r2SCAN+rVV10 predicts that Cs2Li2HfSe4 (space group C222) has an electron effective mass of 0.96 m_0.

r2SCAN+rVV10 predicts that TlAgSr2Br6 (space group R3) has an electron effective mass of 0.79 m_0.

r2SCAN+U+rVV10 gives monoclinic MnNbCl6 (space group C2/c, No. 15) an electron effective mass of 6.80 m_0.

r2SCAN+U+rVV10 predicts that trigonal RbInVBr6 (space group P-31c, No. 163) has an electron effective mass of 1.10 m_0.

r2SCAN meta-GGA predicts that TlGdMo2O8 (space group P-3m1) has an electron effective mass of 1.60 m_0.

r2SCAN meta-GGA gives rhombohedral InNbO3 (space group R-3, No. 148) an electron effective mass of 1.50 m_0.

r2SCAN+rVV10 predicts that triclinic Gd6FeCl10 (space group P-1, No. 2) has an electron effective mass of 40.00 m_0.

r2SCAN meta-GGA predicts that BaBe2(PO4)2 (space group P-3m1) has an electron effective mass of 0.69 m_0.